Sn23O44 (space group C2/m)
functional: r2SCAN
D$_{calc}$: 6.74 g cm⁻³
E$_{compound}$ − E$_{competing}$ phases: 8 meV per atom
cohesive energy: 4.82 eV per atom

Na$_2$PtO$_2$ (space group No. 71)
functional: r2SCAN
magnetization M: 0.00 μB per atom